First-principles data

monoclinic gallium(III) selenide (space group C2/m, monoclinic), freestanding sheet, 2-layer; DFT-LDA; ionisation energy 5.5 eV
(110)-oriented β-barium hexafluorozirconate surface, 6.3 Å thin film; BEEF-vdW; ionisation energy 8.4 eV
Mn2GeBr6 (space group C2/m), sheet, 1 layer; HSE; ionisation energy 6.9 eV
(100)-oriented tetragonal Ba2Ag2CoO2Se2 surface (space group I4/mmm, tetragonal), 8.1 Å thin film; HSE (remark: doubtful: the cells may be in different spin or electronic states, so their differences needn't come from the stated change); ionisation energy 3.8 eV